- InSbS₂ (R3m), biaxially strained by -0.75% in the (0001) plane: r2SCAN+rVV10 lattice constant a 3.871 Å, lattice constant c 23.49 Å, density 4.913 g/cm³, mean distance to the nearest neighbour 2.765 Å, shortest distance from Sb to its first shell of neighbours 2.670 Å, longest distance from Sb to its first shell of neighbours 2.857 Å